Simulation summary

Task: estimate the r2SCAN on HSE06 geometries result for the S_O–Cu_Zn center in wurtzite zinc oxide (P6_3mc, No. 186) (charge 0, spin 1/2, about Cs symmetry, nucleus: Cu with 3 O at 1.91 to 2.12 Å and 1 S at 2.22 Å, part of the defect and with the most spin) (remark: transition-metal guests' couplings missed their lab check; much of the isotropic part may be the PAW potential's error; the orbital term is left out, and may be large).
Answer: A_iso(⁶³Cu) -161 MHz